PtCoFe6 in Pmmm, No. 47, Ni incorporated on the Co sublattice, 1 in every 4 substituted by r2SCAN => density of states within about 0.4 eV of the Fermi energy 0.548 states/eV per atom, spin polarization near E_F -51.57 %, net spin magnetisation per cell 77.2 Bohr magnetons, maximum atom-resolved spin moment 3.093 Bohr magnetons
NiIr in R-3m, No. 166, (10-10) face, 5.3 Å thick by PBEsol => net spin moment 0.18 Bohr magnetons per atom
CrSbS3 in Pnma, No. 62, (001) face, 12.5 Å thick by LDA (remark: doubtful: it includes the strain energy of another functional's geometry) => γ_surf 0.30 J m⁻²
TiB2 in P-3m1, No. 164, Mn incorporated on the Ti sublattice, 1 in every 18 substituted by LDA (remark: doubtful: it includes the strain energy of another functional's geometry) => ΔE_sub 3.29 eV
TiZr4ScSi4 in P4/m, No. 83, Ni incorporated on the Si sublattice, 1 in every 16 substituted by PBEsol => ΔE_sub 1.59 eV
TaTi8 in I4/mmm, No. 139 by HSE06 => density of states within about 0.2 eV of the Fermi energy 0.992 states/eV per atom
Ca2SiS4 in Fddd, No. 70 by HSE06 => calculated E_g 3.73 eV
Sn2TaS6 in C2/m, No. 12, 2D sheet, 2L by r²SCAN+D3(BJ) => work function 5.55 eV
GdNbO4 in I41/a, (101) surface, 9.4 Å film by PBEsol => mean nearest-neighbour (NN) spacing 1.942 Å, z_max − z_min of the slab's atomic positions 8.541 Å, minimum distance between any two atoms 1.824 Å
Hg2OCl in C2/c by r2SCAN => cell parameter a 12.03 Å, b lattice parameter 5.957 Å, c 9.610 Å
CrAg2Cs2Te4 in C2/m, No. 12 by HSE12s => calculated E_g 0.00 eV
NiCo2ScC in P4/mmm, No. 123, neutral Ni monovacancy, 30 atoms per supercell by r2SCAN => density of states within about 0.4 eV of the Fermi energy 0.563 states/eV per atom